First-principles data

ωB97M-V/C-PCM//B3LYP-D4 with no outer waters and a literature proton hydration energy predicts that the aqueous equilibrium [Cr(C2H8N2)(H2O)4]³⁺ ⇌ [Cr(C2H8N2)(OH)(H2O)3]²⁺ + H⁺ (ligand, in any protonation state: ethylenediamine) (remark: the same calculation in ωB97M-V/SMD missed its lab check) has a pK_a at 25 °C of -9.6.
r2SCAN-D4/SMD//B3LYP-D4 with 12 explicit outer waters gives the ionization equilibrium [Sn(C2H6O7P2)(OH)(H2O)]⁻ ⇌ H⁺ + [Sn(C2H4O7P2)(H2O)2]²⁻ in water (ligand, in any protonation state: 1-hydroxyethane-1,1-diphosphonate) (remark: the same calculation in ωB97M-V/SMD missed its lab check; the method's mean absolute error on like measurements is 2.6 log units) a pK_a at 25 °C of -2.4.
ωB97M-V/C-PCM//B3LYP-D4 with no outer waters and a literature proton hydration energy predicts that the aqueous equilibrium [Ni(C3H4N2)2(H2O)4]²⁺ ⇌ [Ni(C3H4N2)2(OH)(H2O)3]⁺ + H⁺ (ligand, in any protonation state: imidazole) (remark: the same calculation in ωB97M-V/SMD missed its lab check) has a pK_a at 25 °C of 10.0.
LC-ωPBE-D3(BJ)/SMD//B3LYP-D4 with no outer waters and a literature proton hydration energy gives the aqueous equilibrium [Cr(C2H7O7P2)(H2O)5]²⁺ ⇌ [Cr(C2H6O7P2)(H2O)4]⁺ + H2O + H⁺ (ligand, in any protonation state: 1-hydroxyethane-1,1-diphosphonate) (remark: the same calculation in ωB97M-V/SMD missed its lab check; the method's mean absolute error on like measurements is 4.1 log units) a pK_a at 25 °C of -7.8.
r2SCAN-D4/SMD//B3LYP-D4 with no outer waters and a literature proton hydration energy gives the deprotonation of [Au(C2HO4)(H2O)] to [Au(C2O4)(H2O)]⁻ and H⁺ in aqueous solution (ligand, in any protonation state: oxalate) (remark: the same calculation in ωB97M-V/SMD missed its lab check; the method's mean absolute error on like measurements is 4.0 log units) a pK_a at 25 °C of 3.2.
r2SCAN-D4/SMD//B3LYP-D4 with 12 explicit outer waters predicts that H⁺ release from [Y(C3H3O4)(H2O)7]²⁺ yielding [Y(C3H2O4)(H2O)5]⁺ + 2 H2O in water (ligand, in any protonation state: malonate) (remark: the same calculation in ωB97M-V/SMD missed its lab check; the method's mean absolute error on like measurements is 2.6 log units) has a pK_a at 25 °C of -1.3.
DLPNO-CCSD(T)/CBS//B3LYP-D4 plus ωB97M-V/SMD solvation with no outer waters and a literature proton hydration energy gives the aqueous acid–base equilibrium [Pb(C6H4O2)(H2O)2] ⇌ [Pb(C6H4O2)(OH)]⁻ + H⁺ + H2O (ligand, in any protonation state: catecholate) (remark: the same calculation in ωB97M-V/SMD missed its lab check; the method's mean absolute error on like measurements is 4.4 log units) a pK_a at 25 °C of 11.7.
LC-ωPBE-D3(BJ)/SMD//B3LYP-D4 with no outer waters and a literature proton hydration energy gives the aqueous equilibrium [Sn(CH3N5)(OH)(H2O)2]⁺ ⇌ [Sn(CH2N5)(OH)(H2O)2] + H⁺ (ligand, in any protonation state: 5-aminotetrazolate) (remark: the same calculation in ωB97M-V/SMD missed its lab check; the method's mean absolute error on like measurements is 4.1 log units) a pK_a at 25 °C of 8.0.